Relaxed structures from a DFT study of the etch step CH3F(g) → CH3 (on 1 Sb) + F (on 1 Ga) (CH3F breaking its C-F bond) on bare GaSb(110)

They can include metastable forms, forms that only their symmetry keeps from distorting, and reference structures, such as a clean host or a free molecule. Many lattices were held, and may come from another functional. Learned potentials proposed many of the starting structures, and made any amorphous part.

A slab (1 C, 1 F, 30 Ga, 3 H and 30 Sb atoms), relaxed in r2SCAN+rVV10 with the first 24 atoms held:
65
Lattice="12.9496 0 0 0 12.209 0 0 0 25" pbc="T T F"
Sb 2.157 4.775 6.002
Sb 6.475 4.777 6
Sb 10.793 4.775 6.002
Sb 2.159 10.876 6
Sb 6.475 10.875 6.001
Sb 10.791 10.876 6
Ga 0 3.484 6.759
Ga 4.317 3.487 6.758
Ga 8.633 3.487 6.758
Ga 0 9.585 6.756
Ga 4.316 9.586 6.758
Ga 8.633 9.586 6.758
Sb 0 1.48 8.437
Sb 4.318 1.482 8.436
Sb 8.632 1.482 8.436
Ga 2.156 6.043 8.356
Ga 6.475 6.041 8.355
Ga 10.794 6.043 8.356
Sb 0 7.59 8.443
Sb 4.316 7.584 8.438
Sb 8.634 7.584 8.438
Ga 2.16 12.147 8.351
Ga 6.475 12.145 8.352
Ga 10.789 12.147 8.351
Ga 0.001 3.035 10.588
Ga 4.311 3.04 10.578
Ga 8.63 3.039 10.586
Sb 2.155 4.585 10.596
Sb 6.472 4.582 10.592
Sb 10.79 4.581 10.594
Ga 4.311 9.141 10.587
Ga 8.637 9.142 10.586
Ga 12.946 9.142 10.592
Sb 2.154 10.685 10.59
Sb 6.475 10.678 10.588
Sb 10.791 10.688 10.591
Sb -0.001 1.485 12.748
Sb 4.313 1.485 12.712
Sb 8.63 1.487 12.746
Sb 4.31 7.583 12.742
Sb 8.626 7.592 12.743
Sb 12.948 7.586 12.743
Ga 2.153 6.035 12.846
Ga 6.472 6.041 12.833
Ga 10.786 6.046 12.828
Ga 2.159 12.147 12.827
Ga 10.787 12.149 12.827
Ga 6.469 12.15 12.818
Ga 0.007 3.49 14.433
Ga 8.635 3.494 14.429
Ga 4.295 9.586 14.426
Ga 8.635 9.594 14.429
Ga 12.938 9.59 14.424
Ga 4.314 3.393 14.503
Sb 2.167 4.769 15.194
Sb 6.468 4.773 15.183
Sb 10.794 4.782 15.188
Sb 2.146 10.886 15.194
Sb 6.464 10.874 15.174
Sb 10.786 10.894 15.196
F 4.244 1.808 16.238
H 6.115 1.834 17.031
C 5.083 1.843 17.38
H 4.854 2.757 17.929
H 4.857 0.95 17.961

A slab (1 C, 1 F, 30 Ga, 3 H and 30 Sb atoms), relaxed in r2SCAN+rVV10 with the first 24 atoms held:
65
Lattice="12.9496 0 0 0 12.209 0 0 0 25" pbc="T T F"
Sb 2.157 4.775 6.002
Sb 6.475 4.777 6
Sb 10.793 4.775 6.002
Sb 2.159 10.876 6
Sb 6.475 10.875 6.001
Sb 10.791 10.876 6
Ga 0 3.484 6.759
Ga 4.317 3.487 6.758
Ga 8.633 3.487 6.758
Ga 0 9.585 6.756
Ga 4.316 9.586 6.758
Ga 8.633 9.586 6.758
Sb 0 1.48 8.437
Sb 4.318 1.482 8.436
Sb 8.632 1.482 8.436
Ga 2.156 6.043 8.356
Ga 6.475 6.041 8.355
Ga 10.794 6.043 8.356
Sb 0 7.59 8.443
Sb 4.316 7.584 8.438
Sb 8.634 7.584 8.438
Ga 2.16 12.147 8.351
Ga 6.475 12.145 8.352
Ga 10.789 12.147 8.351
Ga 0.008 3.015 10.599
Ga 4.311 3.03 10.594
Ga 8.631 3.04 10.594
Sb 2.154 4.574 10.589
Sb 6.468 4.584 10.599
Sb 10.803 4.565 10.586
Ga 0.001 9.142 10.594
Ga 4.298 9.14 10.585
Ga 8.645 9.146 10.577
Sb 2.152 10.692 10.598
Sb 6.472 10.661 10.554
Sb 10.795 10.69 10.594
Ga 6.434 0.031 12.673
Sb 4.301 7.537 12.714
Sb 8.637 7.533 12.689
Sb 0.02 7.575 12.737
Sb 0.011 1.488 12.78
Sb 8.636 1.501 12.772
Sb 4.304 1.57 12.778
Ga 10.817 6.019 12.822
Ga 2.201 12.179 12.818
Ga 10.792 12.156 12.825
Ga 2.147 5.968 12.868
Ga 6.471 5.985 12.891
Ga 4.086 9.471 14.442
Ga 8.838 9.466 14.403
Ga 0.015 9.563 14.434
Ga 0.025 3.506 14.472
Ga 8.603 3.516 14.47
Sb 6.475 10.596 14.793
Ga 4.31 3.216 14.875
Sb 2.174 4.779 15.227
Sb 6.452 4.778 15.237
Sb 10.79 4.785 15.188
Sb 2.111 10.946 15.234
Sb 10.834 10.903 15.22
F 4.303 1.983 16.212
H 7.522 0.355 16.291
H 5.736 0.439 16.412
C 6.606 11.989 16.439
H 6.657 11.437 17.377

A slab (1 C, 1 F, 30 Ga, 3 H and 30 Sb atoms), relaxed in r2SCAN+rVV10 with the first 24 atoms held:
65
Lattice="12.9496 0 0 0 12.209 0 0 0 25" pbc="T T F"
Sb 2.157 4.775 6.002
Sb 6.475 4.777 6
Sb 10.793 4.775 6.002
Sb 2.159 10.876 6
Sb 6.475 10.875 6.001
Sb 10.791 10.876 6
Ga 0 3.484 6.759
Ga 4.317 3.487 6.758
Ga 8.633 3.487 6.758
Ga 0 9.585 6.756
Ga 4.316 9.586 6.758
Ga 8.633 9.586 6.758
Sb 0 1.48 8.437
Sb 4.318 1.482 8.436
Sb 8.632 1.482 8.436
Ga 2.156 6.043 8.356
Ga 6.475 6.041 8.355
Ga 10.794 6.043 8.356
Sb 0 7.59 8.443
Sb 4.316 7.584 8.438
Sb 8.634 7.584 8.438
Ga 2.16 12.147 8.351
Ga 6.475 12.145 8.352
Ga 10.789 12.147 8.351
Ga 0.005 3.03 10.591
Ga 4.315 3.042 10.576
Ga 8.633 3.036 10.588
Sb 2.156 4.584 10.595
Sb 6.475 4.581 10.593
Sb 10.794 4.575 10.59
Ga 0 9.147 10.589
Ga 4.315 9.142 10.587
Ga 8.635 9.143 10.585
Sb 2.158 10.687 10.593
Sb 6.477 10.683 10.591
Sb 10.791 10.689 10.591
Sb 0.003 1.481 12.75
Sb 4.316 1.489 12.712
Sb 8.632 1.484 12.746
Sb 0 7.59 12.74
Sb 4.315 7.583 12.741
Sb 8.631 7.583 12.737
Ga 2.154 6.04 12.84
Ga 6.474 6.037 12.836
Ga 10.792 6.042 12.823
Ga 2.166 12.148 12.832
Ga 10.79 12.148 12.83
Ga 6.469 12.151 12.823
Ga 0.01 3.49 14.429
Ga 8.639 3.49 14.428
Ga -0.001 9.591 14.427
Ga 4.315 9.583 14.427
Ga 8.637 9.58 14.425
Ga 4.317 3.403 14.499
Sb 2.168 4.775 15.188
Sb 6.474 4.769 15.188
Sb 10.796 4.782 15.185
Sb 2.16 10.88 15.192
Sb 6.477 10.876 15.18
Sb 10.788 10.882 15.19
F 4.225 1.792 16.216
H 5.941 1.807 17.302
C 4.867 1.851 17.478
H 4.522 0.988 18.044
H 4.576 2.789 17.952

A slab (1 C, 1 F, 30 Ga, 3 H and 30 Sb atoms), relaxed in r2SCAN+rVV10 with the first 24 atoms held:
65
Lattice="12.9496 0 0 0 12.209 0 0 0 25" pbc="T T F"
Sb 2.157 4.775 6.002
Sb 6.475 4.777 6
Sb 10.793 4.775 6.002
Sb 2.159 10.876 6
Sb 6.475 10.875 6.001
Sb 10.791 10.876 6
Ga 0 3.484 6.759
Ga 4.317 3.487 6.758
Ga 8.633 3.487 6.758
Ga 0 9.585 6.756
Ga 4.316 9.586 6.758
Ga 8.633 9.586 6.758
Sb 0 1.48 8.437
Sb 4.318 1.482 8.436
Sb 8.632 1.482 8.436
Ga 2.156 6.043 8.356
Ga 6.475 6.041 8.355
Ga 10.794 6.043 8.356
Sb 0 7.59 8.443
Sb 4.316 7.584 8.438
Sb 8.634 7.584 8.438
Ga 2.16 12.147 8.351
Ga 6.475 12.145 8.352
Ga 10.789 12.147 8.351
Ga 0.002 3.029 10.591
Ga 4.317 3.034 10.581
Ga 8.631 3.033 10.589
Sb 2.159 4.577 10.591
Sb 6.474 4.579 10.591
Sb 10.793 4.573 10.589
Ga -0.001 9.146 10.59
Ga 4.316 9.144 10.587
Ga 8.635 9.143 10.585
Sb 2.158 10.687 10.592
Sb 6.477 10.685 10.593
Sb 10.791 10.689 10.591
Sb 4.321 1.488 12.722
Sb 8.631 1.483 12.749
Sb 0.003 7.582 12.738
Sb 4.316 7.582 12.738
Sb 8.632 7.583 12.733
Sb 0.002 1.479 12.75
Ga 2.159 6.034 12.832
Ga 6.475 6.037 12.832
Ga 10.792 6.041 12.818
Ga 6.47 12.145 12.833
Ga 10.79 12.145 12.833
Ga 2.168 12.15 12.83
Ga 0 3.491 14.427
Ga 8.629 3.493 14.428
Ga 4.32 9.578 14.429
Ga 8.635 9.575 14.427
Ga 12.945 9.578 14.426
Ga 4.327 3.408 14.503
Sb 2.164 4.77 15.187
Sb 6.473 4.783 15.185
Sb 10.791 4.785 15.183
Sb 2.157 10.87 15.184
Sb 6.478 10.872 15.192
Sb 10.791 10.875 15.193
F 4.446 1.815 16.232
H 2.696 1.908 17.262
C 3.765 1.89 17.472
H 4.043 1 18.034
H 4.091 2.803 17.972
